{"compound": "Pb2AlNbO6", "space_group": "P4/mmm", "method": "LAK", "computed band gap [eV]": 1.3}
{"compound": "SnGe2STe2", "space_group": "No. 8", "system": "-1% strain applied along the [010] axis", "method": "GGA-PBE", "longest distance from Sn to its first shell of neighbours [Å]": 3.376, "mean transverse strain [%]": 0.346}